Computed values

formula  symmetry  system  measured  method  remark  result
Rb2YScS4  P2/m, no. 10  -  -  mBEEF  doubtful  conduction-band effective mass 0.79 mₑ
Ti3MoSi2  Fmm2  +2% uniaxial strain along [010]  -  MACE-MPA-0 (machine-learned potential)  -  lowest ω_opt(Γ) (< 0 if imaginary) 104.2 cm⁻¹
Y6InAgZn4  I4/mmm, no. 139  -  -  PBEsol  -  ΔEf -0.4 eV/atom
HfCoPt2  P4/mmm, no. 123  -  -  HISS  -  near-Fermi-level density of states (DOS, window half-width ≈ 0.4 eV) 0.216 states/eV per atom; spin polarisation near the Fermi level 0.11 %; maximum site-projected spin moment 1.819 μ_B
Zr2As  I4/mmm, no. 139  -  -  LAK  -  near-Fermi-level density of states (DOS, window half-width ≈ 0.2 eV) 0.568 states/eV per atom
Nb2V3Fe  R-3m  -1.5% biaxial strain in the (0001) plane  -  r²SCAN  -  ε⊥ (normal to the (0001) plane) 1.630 %
GeZr3C3Sn  Amm2, no. 38  -  -  HSE06  -  ΔEf 0.3 eV/atom
Mg2Hg2S3Se  P3m1, no. 156  in the Mg2Cd2S3Se lattice  -  DD-PBE0  -  calculated minimum direct band gap 1.314 eV
SiB  R3m, no. 160  in the AlB lattice  -  r²SCAN  -  basal-plane resistivity scaling figure of merit (ρ0λ) 6.683 10⁻¹⁶ Ω m²; c-axis resistivity–mean free path product 5.739 10⁻¹⁶ Ω m²
ReSi  P213  -  formation enthalpy = -52.7 kJ/mol (298 K)  HSE06  -  ΔEf -0.4 eV/atom
CuNb2Sb3  P-4m2, no. 115  -1.5% [001] uniaxial strain  -  HSE06  -  volume per atom 19 Å³/atom
ZrSnPtS6  P3m1, no. 156  +0.75% shear, axes [1-100] and [0001]  -  PET-OMAD-S+D3(BJ) (machine-learned potential)  doubtful: it relaxed to a cell whose proportions differ from the given one's by over 8%  energy relative to the unstrained structure 0.077 meV per atom; τ_shear 0.174 GPa